Formula	Space group	System	Method	Result
Ge2 Pb1 Si1 Sn4	Pm, #6	-	PET-OMAD-S (machine-learned potential)	mixing enthalpy with respect to P3m1 Sn2GeSi and P3m1 Sn2GePb -4.579 meV per atom
CoS2	Pa-3	Se substituting for S, 6.25% Se	optB88-vdW	density of states within about 0.4 eV of the Fermi energy 0.570 states/eV per atom; spin polarization ratio near the Fermi energy 22.08 %; largest single-site spin moment (m_max) 0.795 μB
ordered In0.5Ga0.5S0.5Se0.5	P3m1, #156	-	PBE+D3(BJ)	m_h* (harmonic average over directions) 0.247 mₑ
ordered In0.5Al0.5As0.125P0.375Sb0.5	R3m, #160	-	SevenNet-l3i5+D3(BJ) (machine-learned potential)	incompressibility 56 GPa
ordered In0.5Ga0.5AlO3	R3, #146	-	HSE06@PBE	calculated energy gap 4.81 eV
As2 S8 Ti1 Zn1	C2, #5	-	DFT-LDA	calculated E_g^dir 0.331 eV
(111)-oriented cubic silver oxide surface	Pn-3m, #224	10.9 Å thick	HSE06 hybrid DFT	CBM depth below vacuum 4.30 eV
SnSiO4	C2221	Bi substituting for Sn, 1 in 4	r2SCAN meta-GGA	a-axis length 7.409 Å; unit-cell edge length b 7.021 Å; unit cell dimension c 7.669 Å; average distance from the impurity site to the 4 nearest atoms 2.108 Å; ΔV_atom/V_atom 3.159 %
ordered Hf0.25Zr0.5Ti0.25O2	P-42m, #111	La dopant on a Zr site, site fraction 1/4	DFT (PBE)	net magnetic moment of the simulation cell (spin only) 1 μB; largest single-site spin moment (m_max) 0.080 μB
ordered Ga0.5Al0.5As	P1, #1	-	HSE06 hybrid DFT	calculated max. energy gap near E_F 2.081 eV; calculated energy gap between occupied and unoccupied states 2.081 eV
Nb2CAl MAX phase	P63/mmc	neutral Al vacancy, 32-atom cell, from the pure elements	r2SCAN meta-GGA	defect formation energy 3.34 eV
ordered In0.25Ga0.75Se	Cm, #8	-	PBE+D3	average electron effective mass 0.09 mₑ